Simulation summary

r2SCAN predicts that C14 Laves phase Mg2Cu3Si has a formation energy per atom of -0.24 eV/atom. r²SCAN+rVV10 predicts that Y6Bi2As3Te (space group C2/m, monoclinic) has a per-atom electron population of the occupied Y(4d) states of 2.0, a per-atom electron population of the occupied Bi(6s) states of 1.6, a normalized first moment of the occupied Bi 6s projected density of states about E_F of -10.99 eV, a per-atom electron population of the occupied Bi(6p) states of 3.9, a normalized first moment of the occupied Bi 6p projected density of states about E_F of -2.39 eV and a per-atom electron population of the occupied As(4s) states of 1.5. HSE06 predicts that Na5Br4Cl (space group Immm, orthorhombic) has a computed band-gap energy of 5.54 eV. r²SCAN+U gives Ba4CaMo3O12 (space group Immm, orthorhombic) an electron effective mass m* of 1.10 m0. r2SCAN predicts that Ba2Zn3Sn4Ge (space group P-4m2) has a per-atom electron population of the occupied Ba(5p) states of 6.0, a normalized first moment of the occupied Ba 5p projected density of states about E_F of -14.18 eV, a per-atom electron population of the occupied Zn(3d) states of 10, a normalized first moment of the occupied Zn 3d projected density of states about E_F of -7.69 eV, a per-atom electron population of the occupied Sn(5s) states of 1.7 and a normalized first moment of the occupied Sn 5s projected density of states about E_F of -7.38 eV. r2SCAN predicts that Cs2UO2(P2O7) (space group Pmmn) has a V_zz at the U nucleus of 97.4 ×10²¹ V/m² and a η_Q(U) of 0.11. HSE06 gives Rb2HgZn3F12 (space group P21/m, monoclinic) a computed band-gap energy of 0.00 eV. r2SCAN gives Zr5ZnSb2 (space group I4/mcm, tetragonal) a real part of the dielectric function at 633 nm of -3.3 and an ε″(633 nm) of 14. r2SCAN gives Mg3Zn2 (space group Immm, orthorhombic) an unscreened Drude plasma frequency ħω_p of 6.83 eV, a smallest principal value of unscreened ħω_p of 5.88 eV, a lowest plasmon energy ħω_pl of 11.35 eV, a plasmonic figure of merit −ε′/ε″ at 633 nm of 1.0, a solar energy absorption of an opaque layer of 19 % and a visible light transmittance of a 10 nm film of 14 %. r2SCAN gives Y6PtAs2Se3 (space group C2/m) a plasma energy of 2.49 eV, a r.m.s. Fermi speed of 3.48 ×10⁵ m/s, a ρ·λ of 30.4 ×10⁻¹⁶ Ω m², a min. plasma freq. of 1.84 eV, a maximum plasma frequency of 2.80 eV and a ρλ product along the best axis of 25.8 ×10⁻¹⁶ Ω m². r2SCAN gives VMn2Zn (space group P4/mmm, tetragonal) a plasma energy of 4.49 eV, a r.m.s. Fermi speed of 4.17 ×10⁵ m/s, a ρ·λ of 12.4 ×10⁻¹⁶ Ω m², a min. plasma freq. of 3.49 eV, a maximum plasma frequency of 4.91 eV and a ρλ product along the best axis of 11.0 ×10⁻¹⁶ Ω m². r2SCAN predicts that Ru(TeO3)2 (space group P21/c, monoclinic) has a formation energy per atom of -1.06 eV/atom.